{"compound": "HfZrO4", "space_group": "Pc", "system": "Sc on Hf's site next to Sr on Hf's site, polar orthorhombic phase, Hf and Zr in alternate (001) planes, charge 0, spin 1/2, about C1 symmetry, nucleus: Hf with 7 O at 2.02 to 2.24 Å, 2.1 Å from the atom with the most spin", "method": "r2SCAN on HSE06 geometries", "remark": "a lower, rearranged state exists; the isotropic part lacks core polarization", "¹⁷⁷Hf isotropic hyperfine parameter a_iso [MHz]": -22.8, "axial part (A∥ − A_iso)/2 of the ¹⁷⁷Hf hyperfine tensor [MHz]": -0.79}
{"compound": "ferroelectric orthorhombic HfO2", "system": "nearest-neighbor Y_Hf–Vac_O pair, charge +2, spin 1/2, on the O site with 3 Hf at a mean 2.10 Å, about C1 symmetry, nucleus: Hf with 7 O at 2.01 to 2.25 Å, 3.09 Å from the atom with the most spin", "method": "r2SCAN on HSE06 geometries", "remark": "the electron may be partly the host's own; the isotropic part lacks core polarization", "¹⁷⁷Hf isotropic hyperfine parameter a_iso [MHz]": -6.67, "axial part (A∥ − A_iso)/2 of the ¹⁷⁷Hf hyperfine tensor [MHz]": -0.18}
{"compound": "alpha-Al2O3", "space_group": "R-3c", "system": "Hf on Al's site next to a vacancy of Al, charge -3, spin 1/2, about C1 symmetry, nucleus: Hf with 6 O at 1.91 to 2.26 Å, part of the defect and with the most spin", "method": "DD-PBE0 on HSE06 geometries", "remark": "hardly checked against measurements for such a metal; the orbital term is left out, and may be large; the isotropic part lacks core polarization", "¹⁷⁷Hf isotropic hyperfine parameter a_iso [MHz]": -132, "axial part (A∥ − A_iso)/2 of the ¹⁷⁷Hf hyperfine tensor [MHz]": -20.3}